formula, system, theory, remark, relative energy of the transition structure (zero: neutral passivated defect alone + gaseous H2O) [eV]
a Si dangling bond (backed by two Si and one Ge) near the interface of HfO2/SiO2 on Si0.75Ge0.25(001) strained to Si, "0.4 Å into the Si0.75Ge0.25 from interface 1, the upper (001) face of Si0.75Ge0.25 against SiO2, total charge 0, reaction: Si-H + H2O → Si-OH + H2", HISS, one path at one site in one model; not checked against measurements, 1.66